GGA-PBE run on AuCrS2 (R-3m), neutral O_i, simulation box of 28 atoms finished: net magnetic moment of the simulation cell (spin only) = 21 Bohr magnetons, largest atomic spin magnetic moment = 2.881 Bohr magnetons
PET-MAD-S 1.6 (machine-learned potential) run on BaIn4 (I4/mmm) finished: mean atomic volume = 30.1 Å^3/atom
GGA-PBEsol run on ordered Mg0.5Zn0.5GeO3 (R3) finished: reciprocal of the direction-averaged inverse hole effective mass = 2.192 m_0, VRH shear modulus G = 80.62 GPa, polycrystalline Young's modulus (Hill) = 210.0 GPa, stiffness matrix element C11 = 353.9 GPa, stiffness matrix element C12 = 147.0 GPa, stiffness matrix element C13 = 88.22 GPa
rVV10 run on ordered GeS0.25Se0.75 (Pm) finished: unit-cell edge length a = 4.508 Å, b = 3.889 Å, c lattice constant = 11.13 Å
GGA-PBEsol run on Ru2ZnSi (P4/mmm), (110)-oriented surface, d_slab = 6.2 Å finished: computed bandgap = 0.00 eV
vdW-DF-cx run on 1T-TiS2 (P-3m1), neutral S_i, 27-atom simulation cell, +1.5% equibiaxial strain parallel to (0001) (remark: doubtful: the average over energy may be far from the value at the Fermi level itself, and can even change the other way) finished: density of states within about 0.4 eV of the Fermi energy = 0.207 states/eV per atom
PET-OMat-S (machine-learned potential) run on Hf2Al3 (Fdd2), (100)-oriented surface, d_slab = 7.1 Å finished: E_surf = 1.72 J/m^2
r2SCAN meta-GGA run on zinc-blende HgSe, Cl_Se, sublattice concentration 1/16 finished: computed HOMO-LUMO energy gap ΔE_HL = 0.000 eV
GGA-PBEsol run on ordered Mg0.8Zn0.2O (C2/m), (100)-oriented surface, d_slab = 8.6 Å finished: ionisation energy = 4.36 eV
HSE06@PBE run on α-LiAlO2, (11-20)-oriented surface, d_slab = 4.2 Å finished: conduction band minimum below the vacuum level = 2.44 eV
r2SCAN+rVV10 run on D019 MoCo3 (P6_3/mmc) finished: density of states within about 0.2 eV of the Fermi energy = 0.671 states/eV per atom, spin polarization P close to the Fermi level = 25.91 %, largest atomic spin magnetic moment = 0.824 Bohr magnetons
GGA-PBE run on Cu2SnS3 (Cc), (010) surface, 5.7 Å film (remark: doubtful: it includes the strain energy of another functional's geometry) finished: E_surf = 0.45 J/m^2